Computed values

r2SCAN run on Ba5NiO2 (I4/mmm) (remark: the magnetic order is undecided) finished: net magnetization = 0.1 μB/atom
r²SCAN+rVV10 run on MnSb2Se5 (P-1) finished: theoretical density = 5.63 g/cc, signed distance to the hull of all other phases (positive above) = 25 meV/atom, cohesive energy = 3.23 eV/atom, N(E_F) = 0.10 per eV per atom